Computed values

[MACE-MPA-0 (machine-learned potential)] Cd3SbBr3 (#6), same cell size and shape as Cd3SbI3: bulk modulus = 8 GPa